{"compound": "diamond cubic Si", "space_group": "Fd-3m", "system": "C on Si's site next to interstitial Fe, net spin 3 μB at charge +1 and 2 μB at charge 0, in a metastable form at charge 0", "method": "HSE06", "remark": "the pair isn't bound at some charges; such barriers missed their lab check, and real ones can be far lower", "Eb (Marcus), electron capture, q = +1 [eV]": 0.01}
{"compound": "c-diindium trioxide", "system": "Te_O defect, net spin moment: 1 μB for charge +3, 0 μB for charge +2, metastable defect configuration for charge +2", "method": "DD-r2SCAN", "remark": "it has rearranged away from the named sites; one charge is never the lowest (negative U); the host also self-traps holes; such barriers missed their lab check, and real ones can be far lower", "ΔEb for h⁺ capture (Marcus), initial charge state +2 [eV]": 0.24}